Simulation summary

| Crystal | System | Functional | Remark | Result |
|---|---|---|---|---|
| one H2 molecule on free-standing graphene with a divacancy rebuilt as three pentagons and three heptagons | dissociated and chemisorbed | r²SCAN+rVV10 | one such state, which may not be the lowest | distance of its centre of mass from the sheet's mid-plane 0.07 Å; lateral distance of its centre of mass from the defect's centre 1.96 Å; Bader charge of the molecule's atoms together 0.15 e; shortest distance from the molecule's H to the sheet's C 1.10 Å; H-H distance between the molecule's formerly bonded atoms 3.035 Å; largest displacement of an atom of the sheet 0.35 Å |
| one CO molecule on free-standing trigonal-prismatic (1H) monolayer MoS2 with a single-ring pore of three Mo and three S columns | chemisorbed | r²SCAN+rVV10 | one such state, which may not be the lowest | distance of its centre of mass from the sheet's mid-plane 0.05 Å; lateral distance of its centre of mass from the defect's centre 0.97 Å; acute angle between the line from the molecule's O to its C and the sheet's normal 89 degrees; Bader charge of the molecule -0.32 e; shortest distance from the molecule's C to the sheet's Mo 2.06 Å; O-C bond length in the molecule 1.157 Å |